Calculated properties

RhAl (CsCl prototype), Σ3 (111)[1-10] symmetric tilt grain boundary, Cl on Rh site, area per solute atom of 0.61 nm²; r2SCAN (remark: not checked against measurements); segregation energy from a substitutional site in bulk RhAl (negative if bound) (most stable site) -2.18 eV